isolated Bi adatom at the B-type step (triangular microfacet) on Ir(111)
functional: transition-state theory on PBEsol with r2SCAN+rVV10's prefactor
remark: the same calculation in r2SCAN+rVV10 missed its lab check on barriers
terrace diffusion hop rate per path at 25 °C: 1.1e+08 s⁻¹
terrace diffusion hop rate per path at 100 °C: 7.3e+08 s⁻¹
terrace diffusion hop rate per path at 250 °C: 6.5e+09 s⁻¹
terrace diffusion hop rate per path at 400 °C: 2.2e+10 s⁻¹

a single Ru adatom at a B step (with a triangular microfacet) of Ag(111)
functional: transition-state theory on RPBE with r2SCAN+rVV10's prefactor
remark: the same calculation in r2SCAN+rVV10 missed its lab check on barriers; the adatom is metastable, as it's lower once it enters or rearranges the surface; only a scale, as the barrier is under 3 kT
terrace diffusion hop rate per path at 25 °C: 7.9e+11 s⁻¹
terrace diffusion hop rate per path at 100 °C: 9.2e+11 s⁻¹
terrace diffusion hop rate per path at 250 °C: 1.1e+12 s⁻¹
terrace diffusion hop rate per path at 400 °C: 1.2e+12 s⁻¹

a single Ta adatom at an A step (with a square microfacet) of Pt(111)
functional: transition-state theory on RPBE with PBEsol's prefactor
remark: the same calculation in r2SCAN+rVV10 missed its lab check on barriers; the adatom is metastable, as it's lower once it enters or rearranges the surface
terrace diffusion hop rate per path at 25 °C: 1.1e+11 s⁻¹

Zn adatom at a close-packed Au(100) step
functional: transition-state theory on RPBE with r2SCAN+rVV10's prefactor
remark: the same calculation in r2SCAN+rVV10 missed its lab check on barriers
terrace diffusion hop rate per path at 25 °C: 30000 s⁻¹
terrace diffusion hop rate per path at 100 °C: 1.4e+06 s⁻¹
terrace diffusion hop rate per path at 250 °C: 1.1e+08 s⁻¹
terrace diffusion hop rate per path at 400 °C: 1.2e+09 s⁻¹

lone Au adatom at a square-microfaceted A step on Zn(0001)
functional: transition-state theory on r2SCAN+rVV10
remark: this method missed its lab check on barriers
terrace diffusion hop rate per path at 25 °C: 2.5e+10 s⁻¹
terrace diffusion hop rate per path at 100 °C: 5.5e+10 s⁻¹

a single Ru adatom at a close-packed step of Pd(100)
functional: transition-state theory on r2SCAN+rVV10 with PBEsol's prefactor
remark: this method missed its lab check on barriers; the adatom is metastable, as it's lower once it enters or rearranges the surface; the slab's magnetism may be an artefact
terrace diffusion hop rate per path at 25 °C: 1.2e-07 s⁻¹
terrace diffusion hop rate per path at 100 °C: 0.00094 s⁻¹
terrace diffusion hop rate per path at 250 °C: 27 s⁻¹
terrace diffusion hop rate per path at 400 °C: 7900 s⁻¹

a single Bi adatom at a close-packed step of W(110)
functional: transition-state theory on RPBE with r2SCAN+rVV10's prefactor
remark: the same calculation in r2SCAN+rVV10 missed its lab check on barriers
terrace diffusion hop rate per path at 25 °C: 1500 s⁻¹
terrace diffusion hop rate per path at 100 °C: 96000 s⁻¹
terrace diffusion hop rate per path at 250 °C: 1.1e+07 s⁻¹
terrace diffusion hop rate per path at 400 °C: 1.5e+08 s⁻¹

isolated Ru adatom at the B-type step (triangular microfacet) on Os(0001)
functional: transition-state theory on PBEsol with r2SCAN+rVV10's prefactor
remark: the same calculation in r2SCAN+rVV10 missed its lab check on barriers; functionals disagree on its spin
terrace diffusion hop rate per path at 25 °C: 4.8 s⁻¹
terrace diffusion hop rate per path at 100 °C: 1100 s⁻¹
terrace diffusion hop rate per path at 250 °C: 580000 s⁻¹
terrace diffusion hop rate per path at 400 °C: 1.8e+07 s⁻¹

Pt adatom at a close-packed V(110) step
functional: transition-state theory on PBEsol
remark: the same calculation in r2SCAN+rVV10 missed its lab check on barriers
terrace diffusion hop rate per path at 25 °C: 41000 s⁻¹
terrace diffusion hop rate per path at 100 °C: 1.3e+06 s⁻¹
terrace diffusion hop rate per path at 250 °C: 7e+07 s⁻¹
terrace diffusion hop rate per path at 400 °C: 6.3e+08 s⁻¹

isolated Zn adatom at the B-type step (triangular microfacet) on Ru(0001)
functional: transition-state theory on RPBE with PBEsol's prefactor
remark: the same calculation in r2SCAN+rVV10 missed its lab check on barriers
terrace diffusion hop rate per path at 25 °C: 8.2e+10 s⁻¹

Al adatom at a close-packed Rh(100) step
functional: transition-state theory on r2SCAN+rVV10 with PBEsol's prefactor
remark: this method missed its lab check on barriers; the program warned about an electronic state; the slab's magnetism may be an artefact
terrace diffusion hop rate per path at 25 °C: 2.2e-05 s⁻¹
terrace diffusion hop rate per path at 100 °C: 0.073 s⁻¹
terrace diffusion hop rate per path at 250 °C: 760 s⁻¹
terrace diffusion hop rate per path at 400 °C: 130000 s⁻¹

one adsorbed Al atom at a B-type step (triangular microfacet) of Al(111) with an alternating Al–Ge step edge
functional: transition-state theory on r2SCAN+rVV10
remark: this method missed its lab check on barriers; the adatom is metastable, as it's lower once it enters or rearranges the surface; the added element's arrangement is assumed
terrace diffusion hop rate per path at 25 °C: 4.1e+10 s⁻¹
terrace diffusion hop rate per path at 100 °C: 1e+11 s⁻¹